Q: What does WC give for trigonal BaLa (#164)?
A: The density of electronic states g(E) within roughly 0.2 eV on either side of the Fermi level is 1.726 states/eV per atom.

Task: estimate the r2SCAN+SOC result for rhombohedral La4Mg3Ga (#166) (at 3 GPa).
Answer: density of electronic states g(E) within roughly 0.2 eV on either side of the Fermi level 0.945 states/eV per atom